First-principles data

Compound & Symmetry & System & Functional & Result & lab value \\
\hline
PbRe2O8 & P-3m1 & - & optB86b-vdW & theoretical density 6.24 g/cm3; E_hull (compound itself excluded from the hull) 32 meV per atom & PbRe2O8 (phase not stated): density = 6.93 g/cm³ \\
ZnPtF6 & R-3 & - & r²SCAN & formation energy per atom -2.0 eV per atom & - \\
ordered Ba0.5Sr0.5Sb & Ibam & - & a learned potential, on a structure that the potential relaxed and DFT didn't & MLIP-relaxed volume (no DFT relaxation) 33.73 Å³ per atom; E_f (MLIP energy and geometry, not DFT-relaxed) -1.039 eV per atom; ΔE_MLIP vs. competing phases (MLIP-relaxed, not DFT-relaxed) 110 meV per atom & - \\
Ca3Co4Ge4 & I-43m & (111) surface & r²SCAN & specific surface energy 1.4 J m⁻² & - \\